First-principles data

According to r²SCAN, the (101) surface of VW (space group P4/nmm) (8.2 Å film) has a density of states within about 0.2 eV of the Fermi level of 0.742 states/eV per atom.
According to PBEsol, intermetallic TiNb₃ (110) (space group No. 225) (4.6 Å film) has a density of states within about 0.2 eV of the Fermi level of 1.529 states/eV per atom.
According to r2SCAN+D3(BJ)-ATM, the (010) surface of SrRh2B2 (space group Fddd) (4.7 Å film) (remark: doubtful) has a density of states within about 0.2 eV of the Fermi level of 0.510 states/eV per atom.
According to r²SCAN, PtNiCu3 (space group Imm2) has a density of states within about 0.2 eV of the Fermi level of 0.627 states/eV per atom.
According to r²SCAN, intermetallic Ba₂Ag (101̄0) (space group No. 164) (8.2 Å film) has a density of states within about 0.2 eV of the Fermi level of 1.097 states/eV per atom.
According to PBEsol, HfCrN (space group P4/nmm) has a density of states within about 0.2 eV of the Fermi level of 0.529 states/eV per atom.
According to PBEsol, the (10-10) surface of Mn2AlO6 (space group P-31m) (12.2 Å film) has a density of states within about 0.2 eV of the Fermi level of 0.371 states/eV per atom, a spin polarisation near the Fermi level of 97.15 % and a largest spin moment on one atom of 2.304 μB.
At the PBEsol level, the (110) surface plane of Ni₃Bi₂Te₂ (nickel bismuth telluride) (space group No. 12) (11.3 Å film) shows a density of states within about 0.2 eV of the Fermi level of 0.552 states/eV per atom.
According to r2SCAN+SOC, intermetallic ScRh₄Ga₃ (101̄0) (space group No. 166) (6.2 Å film) has a density of states within about 0.2 eV of the Fermi level of 0.469 states/eV per atom.
At the PBEsol level, the (112̄0) surface plane of Hf₂ZrNbN₄ (hafnium zirconium niobium nitride) (space group No. 187) (4.6 Å film) shows a density of states within about 0.2 eV of the Fermi level of 0.741 states/eV per atom.
At the WC level, fluorite-type iron disilicide (110) (3.8 Å film) shows a density of states within about 0.2 eV of the Fermi level of 0.504 states/eV per atom.
At the PBEsol level, TaMoSi₂C₄ (112̄0) (space group No. 156) (4.7 Å film) shows a density of states within about 0.2 eV of the Fermi level of 0.278 states/eV per atom.